## hydroxyl-terminated α-Al2O3(0001) at a bridging OH coverage of 15.3 nm⁻², surface O atom (bonded to 2 Al, and to Al of the adsorbate; level with the adsorbate-free surface's top heavy atom) beside the adsorbed product of the step O-H* + AlBr3 → O-AlBr2* + HBr, surface concentration Γ = 0.73 nm⁻²
r2SCAN+rVV10 results
remark: the product may have lower forms
O-Al bond length (min): 1.80 Å
d_max(O–Al): 1.89 Å
O–Al bond length to the adsorbate: 1.73 Å